Computed values

We ran r²SCAN ΔSCF on r²SCAN+rVV10 geometries on a C atom (in a molecule with no bond to the surface; bonded to O and 2 C; one of 2 alike) of intact adsorbed 2,2,6,6-tetramethyl-3,5-heptanedione (enol) on SiO2(101) (α-cristobalite, single SiOH: 4.9 nm⁻²) (coverage 0.61 per nm²) (remark: its lab check passed, but had no case like this) and found that its C 1s binding energy (referenced to the vacuum level of the adsorbate-free surface, calibrated to one measured line) is 292.71 eV.